Computed values

With r²SCAN, we obtain for K2Na3InO4 (space group Pnnm) a Vzz at the In nucleus of 4.62 ×10²¹ V/m², a quadrupole asymmetry parameter for indium of 0.79, a modulus of the indium nuclear quadrupole coupling e²Qq/h of 86.2 MHz and a highest ν_NQR(In) of 13.6 MHz.